Within transition-state theory on HSE06-D3(BJ)//r²SCAN+rVV10, tetrakis(dimethylamido)molybdenum adsorbed on Cu2O(100) model of the Cu native oxide, with 5.6 bridging OH sites per nm² (A = 1.43 nm², P = 10 Pa) (remark: not checked against measurements) is found to have a log10(equilibrium coverage) of the molecularly adsorbed species at 250 °C, as a fraction of sites and with reactions neglected of -2.7. the reactant-complex minimum on the gas-phase potential energy surface for HN(CH3)2 + cyclo[OSiH2OSiH2] → CH3N(CH3)SiH2OSiH2OH (singlet; second reactant: a molecular model of a siloxane ring of two Si; surface modeled: silica) was studied in PBE0-D3(BJ)//ωB97X-D3(BJ) (remark: not checked against measurements), where its relative enthalpy ΔH at 298 K (isolated reactants taken as zero) equals -68.0 kJ/mol. H interstitial at the (0001) I2 stacking fault in hexagonal Ti in P6_3/mmc was studied in PBEsol on r²SCAN geometries (remark: not checked against measurements), where its E_seg at the most favorable fault site, negative for attraction to the fault equals -0.255 eV. The band of the bend of SiH bonded to Ge and two Si (2 modes per cell) at the reacting site before the step SiH4(g) → SiH3* + H* (at two bonded surface atoms (bare Ge and bare Ge)) on otherwise H-terminated Si(110) (cell area 1.3 nm²) was studied in r²SCAN+rVV10, where its intensity-weighted centroid of the harmonic frequencies equals 620 1/cm and its harmonic frequency ω of the deuterated analog (D for H) equals 459 1/cm. Within r²SCAN+rVV10 on r²SCAN geometries, an additional copper atom in the amorphous SrTiO3 matrix (total charge +1, sample mean over the set of cells) (remark: not checked against measurements; a learned potential made the glass) is found to have an effective migration barrier over 10 Å, measured from the lowest site of 1.45 eV. Within rev-vdW-DF2, trigonal Ti6O in P-31c is found to have an ω_max (no LO–TO splitting) of 506 1/cm, a zero-point vibrational energy of 0.047 eV atom⁻¹ and a S_vib at 298 K per mole of formula units of 170.2 J/(mol K). An interstitial Fe atom in monoclinic HfO2 (charge +3, spin 3/2, about Ci symmetry, nucleus: Hf with 7 O at 2.03 to 2.23 Å, 3.01 Å from the atom with the most spin, mean of 2 alike) was studied in PBEsol on HSE06 geometries (remark: hardly checked against measurements for such a metal; the isotropic part lacks core polarization), where its ¹⁷⁷Hf isotropic hyperfine parameter a_iso equals 5.81 MHz and its axial hyperfine constant b of hafnium-177 with A∥ = a + 2b equals 0.56 MHz. CH3-precovered (4.1 nm⁻²), Al-terminated θ-CuAl2(001) with adsorbed CuCl (surface cell area 1.46 nm²) was studied in RPBE//rev-vdW-DF2 (remark: the same calculation in rev-vdW-DF2 missed its lab check on clean surfaces; the surface itself rearranges; an adsorbed state may be short-lived; it may split as it lands), where its adsorption energy (negative values indicate binding) equals -2.56 eV and its adsorption energy difference from the bare surface (positive if weaker) equals 0.17 eV. Within HSE06 + Boltzmann transport with a constant relaxation time, SrPb3 in Pm-3m (r2SCAN structure) (remark: the same calculation in r2SCAN missed its lab check on Hall coefficients for a constant mean free path; the lattice has imaginary phonons at 295 K in one or more functionals) is found to have an ordinary Hall coefficient R_0 in the weak-field limit at 295 K (negative for electron-like carriers) of -9.68 ×10⁻¹⁰ m³/C. Within r²SCAN+rVV10, wurtzite Zn0.67Mg0.33O with Ca on 8.33% of the cation sites (stress-free, one quasi-random Zn28Mg16Ca4O48 cell, single domain) (remark: not checked against measurements) is found to have a piezoelectric stress constant e33 of 1.63 C/m², a piezoelectric stress constant e31 of -0.64 C/m², a piezoelectric stress constant e15 of -0.47 C/m² and an e31,f of -1.71 C/m². Within harmonic transition-state theory on RPBE//rev-vdW-DF2, the *SiHN(C(CH3)(NCH(CH3)2))(CH(CH3)2) → *iPr-amd + *SiH step on cobalt (0001) (iPr-amd: N,N'-diisopropylacetamidinate) is found to have a log10 of the rate constant of the forward reaction in s⁻¹ at 200 °C of 2.7, a log10 of the rate constant of the forward reaction in s⁻¹ at 300 °C of 4.4, a log10 of the rate constant of the forward reaction in s⁻¹ at 400 °C of 5.6 and a log10 of the reverse rate constant in s⁻¹ at 300 °C, per site at unit coverages of 7.8. dissociative electron attachment to gas-phase NbBr3 yielding Br⁻ and NbBr2 was studied in r²SCAN-D4//ωB97X-D3(BJ) (remark: not checked against measurements), where its thermodynamic threshold (T = 0 K) equals 0.45 eV. an isolated pair of neutral P and Au atoms (lowest electronic state found, spin-unrestricted) was studied in scalar-relativistic r²SCAN, where its N↑ − N↓ at 2 Å separation equals 2. acetic acid adsorbed on hydroxylated monoclinic ZrO2(-111), with 4.5 bridging OH per nm² (coverage 0.75 × 10¹⁴ cm⁻², molecular state) was studied in RPBE-D3//r²SCAN+rVV10 (remark: not checked against measurements; at best metastable, as a reacted form is lower in r2SCAN+rVV10; a bond of the surface opens), where its E_ads (negative for stable adsorption) equals -1.24 eV. Within B2GP-PLYP-D3(BJ)//ωB97X-D3(BJ), the gas-phase dissociative electron attachment e⁻ + Rh(Me-amd)(C2H4)2 → Rh(C2H4)2⁻ + Me-amd (Me-amd: N,N'-dimethylacetamidinato) (remark: not checked against measurements) is found to have a thermodynamic threshold (T = 0 K) of 2.29 eV. Within LAK on r²SCAN geometries, a Ga atom (bonded to 4 O at 1.80 to 1.85 Å) (the lower in coupling of 2 such) in amorphous Ga2O3 (non-defective cell, melt-quench realization 4) (remark: such values missed their lab check; a learned potential made the glass) is found to have a ⁷¹Ga C_Q of -6.7 MHz. Within HISS, a defect-free In-O bonding site near the interface of an a-SiO2 film on a-InGaZnO4 (model 2) (0.2 Å into the amorphous SiO2 from interface 2, total charge 0, reaction: In-O + H2O → In-OH + H-O) (remark: one path at one site in one model; the bonds that change differ from those named; not checked against measurements) is found to have an activation energy for the reverse reaction, E_a,r of 0.56 eV. a CCHCHCHC surface species on NiSi(010) with Ni and Si in the outermost layer (axis lengths b < a < c) was studied in rev-vdW-DF2 (remark: the surface itself rearranges), where its adsorbate net charge from Bader charge analysis equals -2.60 e, its change in work function due to adsorption of one adsorbate per 1.16 nm² equals -0.43 eV and its highest harmonic wavenumber of the adsorbate equals 3067 1/cm. Within HSE06, a Ca dopant on an Al site in AlN (N↑ − N↓ equivalent to 1 μB at q = 0 and 0 μB at q = -1) (remark: such energies were too low in their lab check) is found to have an E_em for electron capture at q = 0 (vertical, if radiative) of 3.75 eV, an E_abs for electron photoemission to the conduction band from q = -1 (vertical) of 5.23 eV, a vertical PL energy, valence band hole captured by the defect at q = -1 of 0.36 eV and a vertical photoionisation energy for hole release from charge state 0 of 1.84 eV. Mg-doped m-Hf0.5Zr0.5O2 (P21/c), 3.12 cat% Mg, with 1.56% compensating O vacancies (epitaxial constraint: polar phase (001), biaxial strain +2%, orientation of lowest energy for this phase, 1 SQS, Zr16Hf15MgO63) was studied in r²SCAN+rVV10 (remark: not checked against measurements), where its shortest lattice parameter of the pseudocubic cell equals 5.136 Å, its second-longest pseudocubic lattice parameter equals 5.139 Å and its pseudocubic long-axis length equals 5.346 Å. Within r²SCAN + transition-state theory with r²SCAN vibrations, Si–vacancy pair on the Zr sublattice in orthorhombic ZrSi in Cmcm (remark: this method missed its lab check on diffusion in compounds; a lower path may exist) is found to have a log₁₀ of the defect's own diffusivity parallel to b (cm²/s, not multiplied by defect concentration) at 300 °C of -30.2. Within B2GP-PLYP-D3(BJ)//ωB97X-D3(BJ), the gas-phase dissociative ionization e⁻ + ZrF4(OH2) → ZrF3(OH2) + F⁺ + 2 e⁻ (remark: not checked against measurements) is found to have a thermodynamic threshold (T = 0 K) of 24.10 eV. an isolated system of one neutral chromium atom and one neutral gallium atom (lowest-energy state found, with respect to the isolated atoms) was studied in scalar-relativistic PBE0 (remark: not checked against measurements), where its interaction energy ΔE_int at 1.2 Å equals 39.81 eV, its interaction energy ΔE_int at 1.3 Å equals 25.85 eV, its interaction energy ΔE_int at 1.4 Å equals 16.89 eV, its interaction energy ΔE_int at 1.5 Å equals 11.14 eV, its interaction energy ΔE_int at 1.6 Å equals 7.308 eV and its interaction energy ΔE_int at 1.8 Å equals 2.744 eV. Within LAK on r²SCAN geometries, a Zn atom (bonded to 4 O; 3.46 Å from the defect) at an O vacancy holding one H (charge -1; as H on metal; the missing O was bonded to 1 In, 1 Ga and 2 Zn; nearest metals Ga at 1.9 Å, Zn at 2.0 Å, Zn at 2.3 Å, In at 2.9 Å and Zn at 3.5 Å) in amorphous multicomponent oxide with In, Ga and Zn cations in a mole ratio of 1:3:6 (remark: such values missed their lab check; a learned potential made the glass; it may ionize in a larger cell; metals trap two of the electrons, and in HSE06 such forms are almost never as stable as charge +1) is found to have a C_Q (e²qQ/h) of ⁶⁷Zn of 20.1 MHz. Within harmonic transition-state theory on rev-vdW-DF2, the surface reaction TiI4* + AlH3* → AlH3I* + TiI3* on the Al-terminated γ-TiAl(110) surface (remark: this method missed its lab check on barriers; an adsorbed state has a lower form, perhaps behind a barrier; only an estimate, as no saddle converged; further bonds break past the saddle) is found to have a log10 of the forward reaction rate per site in s⁻¹ at unit coverages and 200 °C of 11.1, a log10 of the forward reaction rate per site in s⁻¹ at unit coverages and 300 °C of 11.1 and a log10 of the forward reaction rate per site in s⁻¹ at unit coverages and 400 °C of 11.2. An O atom (bonded to 3 Ga at 1.84 to 2.07 Å) in amorphous indium gallium oxide with an atomic In:Ga ratio of 1:5 (non-defective cell, melt-quench realization 1) was studied in HSE06 on r²SCAN geometries (remark: such values missed their lab check; a learned potential made the glass), where its ¹⁷O C_Q equals -4.02 MHz. the reaction Ni(acac)* → Ni* + acac* on Al/Ni-terminated NiAl(110) precovered with 6.4 O per nm² (0.94 nm² cell, acac: acetylacetonate) was studied in harmonic transition-state theory on rev-vdW-DF2 (remark: this method missed its lab check on clean surfaces' barriers; the saddle has no imaginary mode on a rigid slab; the search may have missed a lower arrangement of the layer), where its log10 of the reverse rate constant in s⁻¹ at 300 °C, per site at unit coverages equals 9.4. Within r2SCAN, an O atom (bonded to 2 In and 1 Zn; 2.39 Å from the defect) at interstitial H (charge -1; as a hydroxyl; nearest metals Zn at 2.4 Å, In at 2.7 Å, In at 2.8 Å, Zn at 2.9 Å and In at 2.9 Å) in amorphous InGaZnO4 of low density (4.75 g/cm³) (remark: not checked against measurements; a learned potential made the glass; metals trap two of the electrons, and in HSE06 such forms are almost never as stable as charge +1; includes a lasting rearrangement of the glass; without the cell's charged background, about 0.2 eV higher per unit of positive charge; with the core hole its sign may differ) is found to have an initial-state O 1s core-level binding energy shift relative to the O average in the defect-free film of -0.10 eV and a defect-induced initial-state shift in the O 1s binding energy of the same atom of 0.08 eV. Zr3In in Pm-3m (r2SCAN structure) was studied in LAK, where its ρ₀λ product (constant mean free path approximation) equals 14.9 ×10⁻¹⁶ Ω m². the aqueous cleavage of the Si-O bond of Si(CH3)2(CH2OC(O)(C(CH3)(=CH2)))-OCH3 by acid hydrolysis with H3O⁺ (3 further explicit waters, etchant at 1 mol/L, associative path) was studied in B3LYP-D4/C-PCM (remark: this method missed its lab check), where its Gibbs free energy rise ΔG (25 °C, between the two barrier-defining points of ωB97M-V) equals 67.4 kJ/mol. gaseous Mo(iPr)F5 (name: pentafluoro(isopropyl)molybdenum) was studied in PBE0-D3(BJ)//ωB97X-D3(BJ) (remark: not checked against measurements; DFT may falsely share the charge between the ion's pieces), where its IE_ad (cation made up of loosely associated fragments) equals 7.86 eV. Within r²SCAN+rVV10, Sc-substituted wurtzite GaN (37.5% cation-site substitution) (relaxed lattice parameters and positions (zero stress), one Ga30Sc18N48 SQS, no configurational averaging) (remark: the same calculation in HSE06 missed its lab check) is found to have a calculated energy gap (counting any defect levels) of 3.0 eV.